Calculated properties

At the BEEF-vdW level, Ca1 Pt3 Sr1 Zn1 in R3m, rhombohedral (-0.75% uniaxial deformation along [1-100]) shows a DOS within ~0.2 eV of EF of 0.328 states/eV per atom, a total energy per atom referenced to zero strain of 0.487 meV/atom and a uniaxial tensile stress (negative in compression) of -1.025 GPa.